[harmonic transition-state theory on r²SCAN+rVV10//rev-vdW-DF2] conversion of the SiI2OC(CH3)(CHC(CH3)(O)) adsorbate to acetylacetonate and SiI2 adspecies at the Si-terminated (011) face of PtSi (Miller indices for a unit cell with b < a < c), acac: acetylacetonate (remark: the same calculation in rev-vdW-DF2 missed its lab check on barriers; a much lower path may exist): log10 of the rate constant of the forward reaction in s⁻¹ at 200 °C = -6.0, log10 of the rate constant of the forward reaction in s⁻¹ at 300 °C = -2.4, log10 of the rate constant of the forward reaction in s⁻¹ at 400 °C = 0.0, log10 of the reverse rate constant in s⁻¹ at 300 °C, per site at unit coverages = 3.4